Computed values

When the 180° domain wall on the (21$\bar{3}$0) plane in wurtzite Al$_{0.833}$Sc$_{0.167}$N (an IDB* with a kink every 2½ cells, whose step moves those kinks, one random arrangement of 216 sites) is calculated with r²SCAN+rVV10, the a-axis lattice parameter (single domain) is 3.178 angstrom and the single-domain lattice parameter c is 5.009 angstrom.
We ran LDA on rutile-phase TiO$_2$ ((001) film at +1% biaxial strain, space group P42/mnm, the ideal rutile cell's axes a ≤ b) (remark: not checked against measurements) and found that its lattice parameter along the a axis is 4.597 angstrom, its b is 4.597 angstrom, its length of lattice vector c is 2.901 angstrom and its V/f.u. is 30.65 Å^3.